Within harmonic transition-state theory on rev-vdW-DF2, Mo(CO)6* dissociation into Mo(CO)5* and CO* on Mo(110) (remark: this method missed its lab check on barriers) is found to have a log10 k_fwd (s⁻¹) at 200 °C of 11.8, a log10 k_fwd (s⁻¹) at 300 °C of 12.0, a log10 k_fwd (s⁻¹) at 400 °C of 12.1, a log10 of the reverse reaction rate per site in s⁻¹ at unit coverages and 300 °C of 0.9 and a log10 of the reactive sticking coefficient at 300 °C of 0.0.
Within harmonic transition-state theory on optB88-vdW//rev-vdW-DF2, the reaction CH3C(C)C(CH3)CO* → CH2C(C)C(CH3)CO* + H* on Ru(10-15) (remark: the same calculation in rev-vdW-DF2 missed its lab check on barriers) is found to have a log10 k_fwd (s⁻¹) at 200 °C of 11.4, a log10 k_fwd (s⁻¹) at 300 °C of 11.5, a log10 k_fwd (s⁻¹) at 400 °C of 11.7 and a log10 of the reverse reaction rate per site in s⁻¹ at unit coverages and 300 °C of 6.6.